Calculated properties

With SevenNet-l3i5 (machine-learned potential), we obtain for Mg3Zn3Se2Te4 (Cm, #8) (remark: without LO-TO splitting) a highest-frequency Γ mode without LO–TO splitting of 259 cm⁻¹.